First-principles data

The etch step *Hf + *NH2 + HI(g) → *Hf-I + NH3(g) (HI turning NH2 into NH3) on aminated monoclinic HfO2(001), with 3.8 bridging NH2 and 3.8 bridging OH per nm² (1.06 nm² cell) was studied in RPBE//r2SCAN+rVV10 (remark: not checked against measurements; the surface is metastable, as it has a lower form), where its E_rxn, isolated reactants to isolated products equals -0.53 eV, its ΔE_rxn (separated reactants → separated products, most favourable site found) equals -0.34 eV and its ΔE_rxn (separated reactants → adsorbed products, before desorption) equals -0.77 eV.